First-principles data

Q: What does r²SCAN give for Zr2Cu2Te5 in C2/m (ISPIN = 1)?
A: The atomic volume is 28 Å3/atom.

Q: What does r2SCAN+rVV10 give for Au2K5AsO4 in P-42m?
A: The atomic volume is 23 Å3/atom.